r²SCAN+rVV10 predicts that C substituting for P in In6PAs2Sb3 (space group P3m1) (1 in 4) has a substitution energy E_sub of 3.41 eV.
DFT-PBEsol predicts that a neutral Br vacancy (2-fold site) in CsLaIn2Br6 (space group R3) (30-atom cell, from the pure elements) has a formation energy E_f of 3.47 eV.